DFT results

With HSE06, we obtain for a complex of Zn on a lattice site and Co in an interstitial position in diamond cubic elemental silicon [No. 227] (charge 0, spin 1/2, about Cs symmetry, nucleus: Co with 1 Zn at 2.40 Å and 9 Si at 2.46 to 2.84 Å, part of the defect and with the most spin) (remark: transition-metal guests' couplings missed their lab check; the ground state is unsure; may be spin-contaminated; the orbital term is left out, and may be large) a cobalt-59 hyperfine interaction tensor eigenvalue closest to zero of -166 MHz, an intermediate-magnitude principal value of the ⁵⁹Co hyperfine tensor of -170 MHz, a largest-magnitude principal value of the ⁵⁹Co hyperfine tensor of -237 MHz and a core-polarization contribution to the isotropic hyperfine coupling of ⁵⁹Co of -435 MHz.